Calculated properties

Calculations on BHOC(CF3)(CHC(CF3)(O))* → hfac* + BH* on Rh(100) (hfac: hexafluoroacetylacetonate) with harmonic transition-state theory on rev-vdW-DF2 (remark: this method missed its lab check on barriers; further bonds break past the saddle) yield a log10 of the forward rate constant in s⁻¹ (200 °C) of 5.8, a log10 of the forward rate constant in s⁻¹ (300 °C) of 7.1, a log10 of the forward rate constant in s⁻¹ (400 °C) of 7.9 and a log10 of the backward rate constant in s⁻¹ (300 °C, per site at unit coverages) of 4.0.

Calculations on N2H4* → 2 NH2* on C2H5-precovered Ru(0001) (5.9 C2H5/nm²) (in-plane cell area 1.02 nm²) with harmonic transition-state theory on optB88-vdW//rev-vdW-DF2 (remark: the same calculation in rev-vdW-DF2 missed its lab check on clean surfaces' barriers) yield a log10 of the forward rate constant in s⁻¹ (200 °C) of 11.3, a log10 of the forward rate constant in s⁻¹ (300 °C) of 11.6, a log10 of the forward rate constant in s⁻¹ (400 °C) of 11.9 and a log10 of the backward rate constant in s⁻¹ (300 °C, per site at unit coverages) of -3.8.

With harmonic transition-state theory on RPBE//rev-vdW-DF2, we obtain for the reaction RuCl2(CO)3* → RuCl2(CO)2* + CO* on Ru/Si-terminated CsCl-type RuSi(110) precovered with 14.4 Si per nm² (in-plane cell area 0.97 nm²) (remark: the surface itself rearranges; the barrier may be too high, as the path starts above the reactants' lowest state; only an estimate, as no saddle converged; may be too fast, as any rise to the separated fragments isn't counted) a log10 of the forward rate constant in s⁻¹ (200 °C) of -1.2, a log10 of the forward rate constant in s⁻¹ (300 °C) of 1.1 and a log10 of the forward rate constant in s⁻¹ (400 °C) of 2.7.

With harmonic transition-state theory on rev-vdW-DF2, we obtain for the reaction Cu(hfac)(cod)* → Cu(cyclo[CCH2CH2CHCHCH2CH2CH])(hfac)* + H* on Al-terminated θ-CuAl2(001) precovered with 13.7 H per nm² (1.83 nm² cell, cod: 1,5-cyclooctadiene, hfac: hexafluoroacetylacetonate) (remark: this method missed its lab check on clean surfaces' barriers; the surface itself rearranges; the layer rearranges into a higher form than its reference, and a lower one may exist; an adsorbed state may be short-lived; it may split as it lands; the barrier may be too high, as the path starts above the reactants' lowest state; may include a further rebuilding of the surface; a lower path, on which other bonds change too, may exist; may be too fast, as any rise to the separated fragments isn't counted) a log10 of the forward rate constant in s⁻¹ (200 °C) of -14.5, a log10 of the forward rate constant in s⁻¹ (300 °C) of -9.8 and a log10 of the forward rate constant in s⁻¹ (400 °C) of -6.5.